Simulation summary

Calculations on Pt$_3$S$_8$Sn (C2/m, #12) (+1.2% biaxial strain in the (100) plane) with LDA yield a harmonic average of the effective mass of holes over crystal directions of 1.169 m_e.
Calculations on CoCuSe$_4$Sn (Imma, #74) (+2% biaxial strain in the (001) plane) with PBEsol yield an electronic DOS in a window of about ±0.4 eV centered on the Fermi energy of 0.405 states/eV per atom, a strain-induced change in total energy of 5.486 meV per atom and a ⟨σ$_∥$⟩ (tension positive) of 2.098 GPa.